Calculated properties

Crystal & Space group & Case & Method & Remark & E_vac − EF [eV] & lab value \\
\hline
CsSi & Cmcm & (001) surface plane, t_film = 9.7 Å & DFT (PBEsol) & - & 1.9 & - \\
orthorhombic PtSi & Pnma & (100) surface, 8.4 Å film & DFT (PBEsol) & - & 5.0 & PtSi (Pnma): work function = 4.97 eV \\
NiAgAl2 & R-3m & (11-20) surface, 7.0 Å film & DFT (PBE) & - & 4.4 & - \\
trigonal Te & - & (0001) surface plane, t_film = 10.0 Å & HSE06 hybrid DFT & - & 4.7 & Te (P3121): work function = 4.8 eV (approximate value) \\
ordered NiSe0.5S0.5 & P-6m2 & (11-20) surface plane, t_film = 3.6 Å & DFT-LDA & - & 5.0 & - \\
RhCoAl2 & P4/mmm & (110) surface, 8.3 Å film & WC & - & 4.9 & - \\
IrNiGe2 & Pmn21 & (100) surface plane, t_film = 7.2 Å & PW91 & - & 4.5 & - \\
ε-Fe & - & (0001) surface plane, t_film = 9.6 Å & rSCAN & doubtful & 5.3 & Fe (Im-3m): work function = 4.4 eV (photoelectric) \\
NiCu2 & Immm & (010) surface plane, t_film = 10.6 Å & r2SCAN meta-GGA & - & 4.8 & - \\
pyrite-type PdSb2 & - & (001) surface plane, t_film = 9.7 Å & vdW-DF-C09 & - & 4.3 & - \\
IrCoSi4 & P4/mmm & (101) surface plane, t_film = 9.6 Å & DFT (PBE) & doubtful: the cell's symmetry or starting geometry may have kept it from a lower structure & 5.0 & - \\
Si4C & I-4m2 & (100) surface plane, t_film = 5.3 Å & r2SCAN meta-GGA & doubtful: the cells may differ in a second way, such as a distortion that only some of them made, so their differences needn't come from the stated change & 5.2 & - \\
ZrSnSe4 & P2/m & 2D slab, number of layers: 2 & DFT-LDA & - & 6.1 & - \\
Ni2PClBr2 & Pmm2 & 2D slab, number of layers: 2 & DFT-LDA & doubtful & 5.7 & - \\
TaAs & - & (100) film, about 9 Å thick & SCAN & - & 4.9 & - \\
CdSe & Fm-3m & (001) surface, 14.3 Å film & DFT (PBEsol) & - & 5.1 & - \\
rock-salt HfC & - & (110) surface plane, t_film = 13.0 Å & DFT-LDA & - & 3.9 & HfC (Fm-3m): work function = 3.3 eV (approximate value) \\
NiAs-type CrSb & P63/mmc & (11-20) surface plane, t_film = 7.9 Å & DFT-LDA & - & 4.6 & - \\
MnFeCo2 & P4mm & (110) surface, 5.1 Å film & DFT-LDA & - & 4.7 & - \\
TiMoN & I41md & (110) surface plane, t_film = 7.4 Å & DFT (PBE) & - & 3.5 & - \\
Mo2C & Pbcn & (001) surface, 10.4 Å film & revPBE & - & 3.1 & Mo2C (phase not stated): work function = 4.74 eV \\
rutile CrO2 & - & (100) surface plane, t_film = 11.0 Å & DFT (PBE) & - & 5.9 & - \\
KIn2Ga2 & I4/mmm & (100) surface plane, t_film = 11.5 Å & DFT (PBEsol) & - & 3.6 & - \\
Pd3B & Pnma & (001) surface plane, t_film = 12.1 Å & DFT (PBE) & - & 4.8 & - \\
ordered Hf0.2Ti0.8N & Immm & (001) surface plane, t_film = 15.3 Å & DFT (PBE) & - & 3.0 & - \\
Ti2CN & P4/mmm & (110) surface plane, t_film = 8.6 Å & DFT-LDA & - & 3.8 & - \\
Nb2STe3 & - & sheet & DFT (PBEsol) & doubtful & 5.1 & - \\
L12 ScAl3 & - & (111) surface plane, t_film = 7.1 Å & DFT (PBEsol) & - & 4.3 & - \\
La3Sc & Imm2 & (100) surface plane, t_film = 7.2 Å & AM05 & - & 1.9 & - \\
PdTa2S3Se3 & Cm & 2D slab, number of layers: 2 & PBE+D3(BJ) & doubtful & 5.5 & - \\
corundum V2O3 & R-3c & (0001) surface plane, t_film = 9.5 Å & DFT (PBE) & - & 2.8 & V2O3 (R-3c): work function = 4.9 eV (average for clean surface) \\
ZrTiNbN3 & Imm2 & (010) surface plane, t_film = 6.6 Å & DFT (PBEsol) & - & 2.7 & - \\